Simulation summary

## Si3CGe2 (I-4m2)
PET-OMat-S (machine-learned potential) results
volume: 17.4 Å³/atom

## (101) tetragonal NiO surface (P4_2/mmc, #131), 12.1 Å thick film
PBEsol results
mean distance to the nearest neighbour: 1.837 Å
distance between the film's outermost nuclei: 10.83 Å
shortest distance between two atoms: 1.765 Å

## (101) tetragonal BaSrH4 surface (P4/mmm, #123), 3.5 Å thick film
PBE results
ionization energy: 4.41 eV

## monoclinic Ag2Pt2Mo3W (Pm, #6)
SevenNet-0 (machine-learned potential) results
formation energy: 0.08 eV/atom

## Ti2Zr2TeSe7, 2D slab
LDA results
work function: 5.38 eV

## (10-11) trigonal TiO2 surface (P3_221, #154), 3.9 Å thick film
PBEsol results
calculated band gap: 2.67 eV
expt.: TiO2 (TiO2(B)): band gap = 3.0 eV (n-type)

## orthorhombic MoTa (Cmmm, #65)
PBE results
lattice constant a: 3.239 Å
lattice constant b: 4.661 Å
lattice constant c: 4.482 Å

## Ga2TeSe (P63mc), sheet, 3 layers
r2SCAN+D3(BJ) results
remark: doubtful
mean electron effective mass: 0.16 m_e

## cubic InMg3Ag8La4 (Pm-3m, #221)
PET-MAD-S 1.6 (machine-learned potential) results
shear modulus (Hill average): 3.34 GPa
Young's modulus (Hill average): 9.83 GPa
highest zone-centre vibration of the computed cell: 165.1 cm⁻¹
energy of mixing from LaAg2In and LaAg2Mg in the Fm-3m structure: -0.961 meV/atom
Poisson's ratio (Hill average): 0.472
longitudinal speed of sound in a polycrystal: 2.991 km/s

## rhombohedral SnIn3Au2 (R3m, #160), neutral native indium interstitial (In_i), 24 atoms per supercell, pure elements as reference
PET-OMAD-S (machine-learned potential) results
formation energy: 1.58 eV

## rhombohedral Al5PAs4 (R3m, #160)
HSEsol results
calculated widest gap near the Fermi level: 2.029 eV
calculated gap between filled and empty levels: 2.029 eV

## trigonal Se, neutral single vacancy (V_Se), 27 atoms per supercell, pure elements as reference
PBE+D3(BJ) results
formation energy: 1.41 eV

## monoclinic SnHfCd4O8 (P2/m, #10)
PBE results
mean electron effective mass: 0.17 m_e

## (010) orthorhombic In2Sc2YN5 surface (Imm2, #44), 4.6 Å thick film
PW91 results
remark: doubtful: it includes the strain energy of another functional's geometry
surface energy: 0.81 J/m2

## (110) half-Heusler NiTiSi surface, 3.9 Å thick film
PBEsol results
mean distance to the nearest neighbour: 2.259 Å
distance between the film's outermost nuclei: 1.885 Å
shortest distance between two atoms: 2.214 Å

## B1 ZrN, niobium on the zirconium site (Nb_Zr), 1 out of 16
PBEsol results
lattice constant a: 4.542 Å
mean distance from the doped site to its 6 nearest neighbours: 2.273 Å
change in volume per atom: -0.706 %